compound, space group, system, functional, remark, surface energy [J/m^2]
PtCu8, I4/mmm, "(001) surface, 7.3 Å film", HSE06, doubtful: it includes the strain energy of another functional's geometry, 1.45
Ruddlesden-Popper Ba2ZrO4 (100) surface, No. 139, d_slab = 8.3 Å, r2SCAN+D3(BJ)-ATM, -, 1.06
Sc4AuSe3, P2/c, "(010) surface, 7.7 Å film", PBEsol, -, 1.31
monoclinic MgLu2TiO6 (010) surface, No. 14, d_slab = 5.5 Å, r2SCAN, -, 1.49
hexagonal Y2Rh3Si (10-10) surface, No. 194, d_slab = 14.2 Å, PET-OMat-S (machine-learned potential), -, 1.43
IrCo4Al5, P4/mmm, "(110) surface, 4.1 Å film", HSE06, doubtful: it includes the strain energy of another functional's geometry, 2.57
Ca4GeS5, I4, "(100) surface, 8.9 Å film", r2SCAN, -, 0.57
tetragonal La2RhAl4Ge2 (100) surface, No. 139, d_slab = 6.4 Å, HSE06, doubtful: it includes the strain energy of another functional's geometry, 1.26
trigonal Sc3As2S (10-10) surface, No. 164, d_slab = 16.3 Å, r2SCAN, -, 1.93
tetragonal CaMnAsH (100) surface, No. 129, d_slab = 3.8 Å, LDA, doubtful: it includes the strain energy of another functional's geometry, 1.39
orthorhombic Y3RhPd2InSn2 (010) surface, No. 38, d_slab = 19.9 Å, SOGGA, doubtful: it includes the strain energy of another functional's geometry, 1.50
monoclinic Sc5SbSe5 (100) surface, No. 12, d_slab = 17.3 Å, PBEsol, -, 1.36
CaPdIn2, Cmcm, "(001) surface, 15.5 Å film", PBEsol, -, 1.17
monoclinic Co2Pd2Ni5 (100) surface, No. 12, d_slab = 15.4 Å, EAM (force field), -, 2.13
trigonal RhCu2 (0001) surface, No. 164, d_slab = 6.3 Å, HSE12s, doubtful: it includes the strain energy of another functional's geometry, 1.39
rhombohedral InAlO3 (11-20) surface, No. 161, d_slab = 10.3 Å, r2SCAN, -, 1.52
hexagonal La3CoGa3Ge2 (10-10) surface, No. 189, d_slab = 12.4 Å, MACE-MPA-0 (machine-learned potential), -, 0.77
orthorhombic Tm2Ni2Al (100) surface, No. 71, d_slab = 4.1 Å, SevenNet-l3i5 (machine-learned potential), -, 1.23
trigonal Sr6Rh2Ag (10-11) surface, No. 162, d_slab = 9.5 Å, N12, doubtful: it includes the strain energy of another functional's geometry, 0.45
Tl4ZrTe4, C2/m, "(110) surface, 16.2 Å film", PBEsol, -, 0.32
tetragonal Y3Ru2Zn (110) surface, No. 123, d_slab = 9.6 Å, HSEsol, doubtful: it includes the strain energy of another functional's geometry, 1.58
hexagonal GdPdTl (10-10) surface, No. 189, d_slab = 20.0 Å, HSE06, doubtful: it includes the strain energy of another functional's geometry, 1.19
Ru3Ir2NiAl2, P4/mmm, "(110) surface, 9.6 Å film", r2SCAN+rVV10, -, 3.05
hexagonal Mg2Pd3Sn3 (10-11) surface, No. 193, d_slab = 10.9 Å, BEEF-vdW, doubtful: it includes the strain energy of another functional's geometry, 0.69